TASK predicts that an O vacancy with 2 Al in place of 2 Hf beside it near the interface of amorphous HfO2 on amorphous In3GaZn2O8 (0.1 Å into the amorphous HfO2 from interface 1) (remark: one site in one model; shallow levels aren't counted; a nearby site is lower; a lower state of another sort isn't counted; includes a wider rearrangement of the stack) has a most stable charge state over the full E_F range of the a-In3GaZn2O8 bandgap of 0.00 e.